CuWTi (space group P4/nmm) by AM05 -> average volume per atom 14.2 Å^3/atom
SnNi (space group P6₃/mmc) by BEEF-vdW -> D(E) averaged from about 0.2 eV below to about 0.2 eV above EF 0.563 states/eV per atom, avg. Fermi velocity vF 6.738 10⁵ m/s
Al₃CoNiPt (space group P4mm) by MACE-MPA-0 (machine-learned potential) -> Hill-averaged shear modulus GH 61.33 GPa, Hill-averaged Young's modulus 165.9 GPa, C11 244.3 GPa, C12 149.6 GPa, C13 173.7 GPa, C33 207.5 GPa
L12 AlCu₃ by HSEsol+SOC -> average volume per atom 12.1 Å^3/atom
AlAs (space group P4/nmm) by MS-PBEl -> theoretical Eg^dir 0.435 eV [experimental value: AlAs (zinc blende, F-43m): smallest direct gap = 3.03 eV (300 K)]
MnHg₅Se₂Te₄ (space group P3m1) by MACE-MPA-0 (machine-learned potential) (remark: not the ground state) -> E_f -0.19 eV per atom
Ni₃PdSi₄ (space group Amm2), ε_biax = -1% in the (100) plane by r2SCAN+rVV10 -> D(E) averaged from about 0.2 eV below to about 0.2 eV above EF 0.248 states/eV per atom, ΔE vs. the undeformed cell 1.878 meV atom⁻¹, average in-plane stress (tensile positive) -2.536 GPa
Pd₂Lu₂Ge (space group Immm) by r²SCAN -> E_f -0.89 eV per atom
Ru₃Sc₂Hf (space group P4/mmm) by AM05 -> theoretical band gap 0.00 eV
Al₂NbTi₂ (space group Amm2) by r2SCAN+rVV10 -> D(E) averaged from about 0.2 eV below to about 0.2 eV above EF 0.799 states/eV per atom
Ca3Cu2O5 (space group Immm) by LDA+SOC -> D(E) averaged from about 0.4 eV below to about 0.4 eV above EF 0.194 states/eV per atom
MnCoCaGe₂ (space group I4̄m2) by PBEsol+SOC -> theoretical band gap 0.00 eV
Al₄N₂PAs (space group Cm) by PET-OMat-S (machine-learned potential) -> highest Gamma-point phonon wavenumber of the calculated cell 636.9 1/cm
ZnAl2Se4 (space group I-4) by GGA-PBEsol -> lowest ω_opt(Γ) (< 0 if imaginary) 79.69 1/cm, direction-averaged lattice contribution to the thermal conductivity at 300 K 7.444 W/(m·K), basal-plane (⊥ c) lattice thermal conductivity at T = 300 K 7.080 W/(m·K), phonon thermal conductivity along the c-axis at 300 K 8.174 W/(m·K), mean phonon thermal conductivity κph at 300 K, excluding phonon-isotope scattering 7.695 W/(m·K)
Nb3MoW2Ru3Ni3 (space group P-1) by HSE06 -> D(E) averaged from about 0.4 eV below to about 0.4 eV above EF 0.565 states/eV per atom, enthalpy of mixing ΔH_mix from the Pmmm end members NbMoRuNi and NbWRuNi -2.050 meV atom⁻¹
La3YO6 (space group P3m1) by LDA -> average volume per atom 15.1 Å^3/atom
Ti2N2O (space group Cmc21) by HSE06 -> theoretical band gap 3.23 eV
ZnCu₂SiS₂Se₂ (space group Fmm2), ε_biax = -3% in the (001) plane by GGA-PBEsol (remark: without LO-TO splitting) -> top zone-centre optical mode 473 1/cm
cubic perovskite SrFeO3 (space group Pm-3m), +3% uniaxial strain along [001] by HISS -> average volume per atom 11.3 Å^3/atom
Ga₂In₄P₃Sb₃ (space group Pmm2) by PET-MAD-S 1.6 (machine-learned potential) -> Debye temperature ΘD from the average sound velocity 252.9 K
Ba2Al3Ge (space group P-6m2) by HSE06 -> D(E) averaged from about 0.2 eV below to about 0.2 eV above EF 0.471 states/eV per atom
Ni₇Co (space group Fm3̄m), in the unit cell of CoIr₇ by HSE06 -> D(E) averaged from about 0.2 eV below to about 0.2 eV above EF 0.277 states/eV per atom, spin polarization near the Fermi level -4.26 %, maximum local spin moment 2.543 μ_B
Ag₃ScSr₂ (space group P4/mmm) by HSE06 -> E_f -0.18 eV per atom
Zn₂Mg₃Ag (space group Amm2) by r²SCAN -> D(E) averaged from about 0.2 eV below to about 0.2 eV above EF 0.231 states/eV per atom